Computed values

rhombohedral Au3In3Sb (No. 148)
functional: PBEsol
lowest q = 0 optical phonon frequency ν_opt (minus sign if imaginary): 25.16 cm⁻¹

Sr5Ga2 (C2/c)
functional: PBEsol
lowest q = 0 optical phonon frequency ν_opt (minus sign if imaginary): 39.69 cm⁻¹